When Ta_i in paraguanajuatite (bismuth(III) selenide) is calculated with r2SCAN+rVV10, the tantalum Bader net charge at a total defect charge of +5 is 1.99 e, the tantalum Bader net charge at a total defect charge of +4 is 1.83 e and the tantalum Bader net charge at a total defect charge of +3 is 1.66 e.

When Ta_Al in GaAl3P4 [P-43m, cubic] (ordered phase of the alloy) is calculated with DFT (r2SCAN), the tantalum Bader net charge at a total defect charge of +2 is 1.76 e, the tantalum Bader net charge at a total defect charge of +1 is 1.62 e and the tantalum Bader net charge at a total defect charge of 0 is 1.42 e.